First-principles data

ordered Hf0.5Ti0.5Se2 [P2/m] by vdW-DF2 -> lowest zone-centre optic mode frequency (negative when imaginary) -112.2 cm^-1
CuWTa2 [Fm-3m] by EAM (force field) -> lowest zone-centre optic mode frequency (negative when imaginary) 127.8 cm^-1
YNaSeTe [I212121], +1.6% biaxial strain in the (001) plane, other dimensions held by GGA-PBEsol (remark: doubtful: it relaxed to a cell whose proportions differ from the given one's by over 8%) -> lowest zone-centre optic mode frequency (negative when imaginary) 48.69 cm^-1, ε∞ (isotropic average) 6.165, polarization-averaged long-wavelength refractive index 2.483
ZnCuMgSr [R3m] by MACE-MPA-0 (machine-learned potential) -> lowest zone-centre optic mode frequency (negative when imaginary) 77.60 cm^-1
AlGa2P2As [P-3m1] by MACE-MPA-0 (machine-learned potential) -> lowest zone-centre optic mode frequency (negative when imaginary) 83.11 cm^-1
molybdenum diarsenide (MoAs2) [Fd-3m] by PET-MAD-S 1.6 (machine-learned potential) -> lowest zone-centre optic mode frequency (negative when imaginary) -40.75 cm^-1
SrPbWMoO8 [I-4] by r²SCAN -> lowest zone-centre optic mode frequency (negative when imaginary) 66.20 cm^-1
PbSi4C [Imm2], -3.6% uniaxial strain along [010], other dimensions held by GGA-PBEsol -> lowest zone-centre optic mode frequency (negative when imaginary) 50.79 cm^-1
HgCd5Se4Te2 [P3m1] by LDA -> lowest zone-centre optic mode frequency (negative when imaginary) 17.79 cm^-1
Co3IrNb2 [R-3m], on the lattice of Zr2IrCo3 by PET-OMat-S (machine-learned potential) -> lowest zone-centre optic mode frequency (negative when imaginary) -63.65 cm^-1
ScSbCr2O6 [R3] by PET-OMat-S (machine-learned potential) (remark: not the ground state) -> lowest zone-centre optic mode frequency (negative when imaginary) 123.9 cm^-1
Cr2Co [Fd-3m] by HSE -> lowest zone-centre optic mode frequency (negative when imaginary) -285.9 cm^-1
W4Zn3CdO16 [P2], +2% biaxial strain in the (100) plane, other dimensions held by r²SCAN -> lowest zone-centre optic mode frequency (negative when imaginary) 58.74 cm^-1, ε∞ (isotropic average) 4.704, polarization-averaged long-wavelength refractive index 2.169
Zn4STe3 [P3m1] by r²SCAN -> lowest zone-centre optic mode frequency (negative when imaginary) 35.78 cm^-1, average lattice thermal conductivity at 300 K 6.272 W/m-K, κL perpendicular to c at 300 K 6.380 W/m-K, c-axis κ_lat at 300 K 6.056 W/m-K, lattice thermal conductivity (κxx + κyy + κzz)/3 at 300 K with one isotope per element 6.422 W/m-K
CdHg3Zn2Se6 [P3m1] by PET-MAD-S 1.6 (machine-learned potential) -> lowest zone-centre optic mode frequency (negative when imaginary) 18.01 cm^-1, average lattice thermal conductivity at 300 K 0.710 W/m-K, κL perpendicular to c at 300 K 0.852 W/m-K, c-axis κ_lat at 300 K 0.427 W/m-K, lattice thermal conductivity (κxx + κyy + κzz)/3 at 300 K with one isotope per element 0.716 W/m-K
cadmium metaborate (CdB2O4) [Cccm] by r2SCAN+D3(BJ) -> lowest zone-centre optic mode frequency (negative when imaginary) 50.17 cm^-1, ε∞ (isotropic average) 3.252, polarization-averaged long-wavelength refractive index 1.803
W2TaN3 [R32] by PET-OMat-S (machine-learned potential) -> lowest zone-centre optic mode frequency (negative when imaginary) 154.4 cm^-1
RbCsHOCl [P1], +0.75% biaxial strain in the (001) plane by HISS -> lowest zone-centre optic mode frequency (negative when imaginary) 34.93 cm^-1
Mg6SiO8 [Fm-3m] by GGA-PBEsol -> lowest zone-centre optic mode frequency (negative when imaginary) 213.6 cm^-1, ε∞ (isotropic average) 3.083, average lattice thermal conductivity at 300 K 15.53 W/m-K, lattice thermal conductivity (κxx + κyy + κzz)/3 at 300 K with one isotope per element 16.02 W/m-K, polarization-averaged long-wavelength refractive index 1.756, birefringence (ne − no) 0.000
WLuSr2O6 [C2/m], +2.25% shear strain between [100] and [010] by r²SCAN -> lowest zone-centre optic mode frequency (negative when imaginary) 58.23 cm^-1
CdMg2BN3 [P63/mmc] by PET-OMat-S (machine-learned potential) -> lowest zone-centre optic mode frequency (negative when imaginary) 38.68 cm^-1
HfNbSi2C4 [P3m1] by r²SCAN -> lowest zone-centre optic mode frequency (negative when imaginary) 59.74 cm^-1
Ga3ZnY3Ge2 [P-62m] by GGA-PBEsol -> lowest zone-centre optic mode frequency (negative when imaginary) 78.64 cm^-1, phonon resistivity ρph perpendicular to c at T = 300 K 51.73 uOhm cm, 300 K lattice-scattering resistivity along c 51.67 uOhm cm, electron-phonon coupling constant λ 0.405, conduction-electron mean free path at 300 K 5.679 nm
ordered SnS0.25Se0.75 [R-3m], on the lattice of Pb4SSe3 by PET-OMat-S (machine-learned potential) -> lowest zone-centre optic mode frequency (negative when imaginary) -76.41 cm^-1